At the r²SCAN level, a Ga atom (bonded to 4 O; 3.80 Å from the defect) at an O vacancy holding one H (charge +1; as H on metal; the missing O was bonded to 1 In and 2 Ga; nearest metals Ga at 1.7 Å, In at 2.0 Å, Ga at 2.6 Å, Ga at 3.3 Å and In at 3.4 Å) in amorphous indium gallium oxide with an atomic In:Ga ratio of 1:2 (remark: such values missed their lab check; a learned potential made the glass) shows a C_Q(⁷¹Ga) of 9.5 MHz and a quadrupole asymmetry parameter η of 0.26.

At the r²SCAN level, the 12 non-hydroxyl O atoms (those within 4 Å of the defect) at interstitial H (charge -1; as a hydroxyl; nearest metals Ga at 2.3 Å, Ga at 2.3 Å, Zn at 2.8 Å, Zn at 3.0 Å and In at 3.0 Å) in amorphous indium gallium zinc oxide with an atomic ratio of In:Ga:Zn = 1:2:1 (remark: not checked against measurements; a learned potential made the glass; metals trap two of the electrons, and in HSE06 such forms are almost never as stable as charge +1; includes a lasting rearrangement of the glass; without the cell's charged background, about 0.2 eV higher per unit of positive charge) shows a mean O 1s binding energy shift in the initial-state approximation, relative to the same atoms without the defect of -0.19 eV.

According to rev-vdW-DF2, NH2 adsorbed on a bare TiC(100) slab (molecularly adsorbed at 0.82 per nm²) (remark: the same calculation in r2SCAN+rVV10 missed its lab check) has an E_slab+ads − E_slab − E_ads,free of -2.41 eV.

According to r²SCAN, a substitutional Re impurity at the Ti site in AlN2Ti in I41/amd (ordered alloy) (remark: not checked against measurements) has a dissolution energy of Re with elemental bulk Re and Ti as reference states of 4.26 eV.

At the HSE06 level, W_Ga near the a-HfO2/a-InGa3Zn2O8 interface (0.9 Å into the amorphous InGa3Zn2O8 from interface 2, at a site bonded to 4 O, Fermi level at the VBM of amorphous InGa3Zn2O8, against bcc W and α-Ga) (remark: one site in one model; includes a wider rearrangement of the stack; a hybrid's energy for a metal is a doubtful reference; not checked against measurements) shows a defect formation energy E_f for q = +2 of -4.29 eV.

According to PBE0-D3(BJ)/SMD//B3LYP-D4, the aqueous oxidation of the Ge-Ge bond of Ge(OGeH3)3-GeH3 (a cluster model of germanium under its native oxide) by HO2⁻ (with 3 more explicit water molecules and 1 mol dm⁻³ etchant, oxidation in more than one step, not the most favourable route found) (remark: this method missed its lab check; rough, as a constrained structure stands in for a saddle; ωB97M-V's barriers for Ge and SiGe are far above those from measured etch rates) has an activation free energy at 25 °C (largest rise from the reactants or any earlier minimum) of 78.7 kJ mol⁻¹.

According to HSE06 on r2SCAN geometries, an O atom (bonded to 2 In and 1 Zn; to 3 In and 1 Zn without the defect; 3.21 Å from the defect) at an O vacancy with one H 2.8 Å away (charge -1; as H on metal; the missing O was bonded to 2 In and 1 Zn; the metals nearest to the vacant site are In at 1.8 Å, Zn at 1.9 Å, In at 2.5 Å, Zn at 2.7 Å and In at 3.6 Å) in amorphous indium zinc oxide with an atomic In:Zn ratio of 5:1 (remark: such values missed their lab check; a learned potential made the glass; it may ionize in a larger cell; metals trap two of the electrons, and in HSE06 such forms are almost never as stable as charge +1) has a C_Q (e²qQ/h) of ¹⁷O of 3.82 MHz.

According to r2SCAN+rVV10, the reaction Ga-O + H2S → Ga-SH + H-O of one molecule with one Ga-O bond in amorphous phase of Ga2O3 (in the product state for one representative 2.01 Å Ga–O bond, attacked Ga initially coordinated by 6 O, leaving O by 3 Ga at 107° and 131° to that bond) (remark: a learned potential made the glass; other bonds change too) has a Bader charge on the attacked Ga atom of 1.88 e, an AIM charge on the departing oxygen atom of -1.27 e, a Bader charge of the molecule-derived S of -0.42 e and a Bader charge of the transferred hydrogen of 0.60 e.

According to RPBE//r2SCAN+rVV10, the ligand transfer F* + TiCl4 → Cl* + TiFCl3, which hands Cl to the added Zn atom (originally bonded to 5 F) on ZnF2(110) carrying one additional ZnF2 formula unit (periodic surface cell, 1.65 nm² in area) (remark: not checked against measurements; the product has a lower form) has a net reaction energy including product desorption, relative to the separated reactants of -0.84 eV and an energy of the desorbed gaseous product relative to its adsorbed state of -0.38 eV.

According to PBE0-D3(BJ)/SMD//B3LYP-D4 with no outer waters, the aqueous conversion of [CeF3(H2O)4] (distorted pentagonal bipyramidal, doublet) to [CeF3(H2O)2] (trigonal bipyramidal, doublet) (balanced by liquid water) (remark: not checked against measurements) has a standard Gibbs energy change at 25 °C of -12.9 kJ mol⁻¹.

At the RPBE level, diffusion of the pair of substitutional W and a vacancy on Rh sites along the Σ3 (111)[1-10] symmetric tilt grain boundary in CsCl-type RhAl (remark: not checked against measurements) shows a segregation energy relative to the same defect in bulk RhAl (negative = favourable) of -0.73 eV.

According to PBEsol, the band of the bend of OH bonded to Hf and Si (mixed with the Si-O stretch of OH bonded to Si; bend of OH bonded to Si; 2 modes per cell) at the reacting site before the step Hf-O-H* + SiH3(NiPr2) → Hf-O-SiH3* + HNiPr2 (earlier: HfCl4 binds at O-H and loses Cl as HCl, then H2O replaces the grafted group's Cl with OH, releasing HCl (three times)) on (101) surface of α-cristobalite SiO2 with 4.9 Q³ silanols/nm² (computational cell 1.6 nm² in area) (remark: not checked against measurements) has an out-of-plane IR intensity per cell of 210 km/mol.

At the r²SCAN level, the F-La pair (F_{O}–La_{Hf}) in ferroelectric orthorhombic hafnium(IV) oxide (ground-state configuration in each charge state) (remark: not checked against measurements) shows an algebraically smallest eigenvalue of Pij, the elastic dipole tensor, in the 0 charge state (positive if the crystal expands) of 15.9 eV, an intermediate eigenvalue of the elastic dipole tensor in charge state 0 (positive for lattice expansion) of 17.2 eV and a maximum eigenvalue of the elastic dipole tensor Pij for q = 0 (positive = expansive) of 24.8 eV.

According to r²SCAN, barium zirconium oxide (BaZrO3) in Pm-3m (ideal cubic perovskite) has a Bader atomic charge on O, site with 2 Zr neighbours of -1.40 e, a Bader atomic charge on Ba, site with 12 O neighbours of 1.58 e and a Bader atomic charge on Zr, site with 6 O neighbours of 2.64 e.

At the r2SCAN+rVV10//rev-vdW-DF2 level, the reaction Rh(CH2CHCHCH2)(Cp)* → Rh(cyclo[CCHCHCHCH])(CH2CHCHCH2)* + H* on Rh(100) (remark: this method puts whole depositions too far uphill; an adsorbate's ring lies on the surface, and has nearly left its metal) shows a reaction energy at infinite separation of the adsorbed species of -0.67 eV.

According to ωB97X-D3(BJ), gaseous ScCl2(NHtBu) (name: (tert-butylamido)dichloroscandium) has a distance from central Sc to ligand Cl of 2.310 angstrom, a distance between Sc and N of 1.936 angstrom, a Cl–Sc–Cl valence angle of 125 degrees, a θ_min(Cl–Sc–N) of 112 degrees and a largest Cl–Sc–N bond angle of 123 degrees.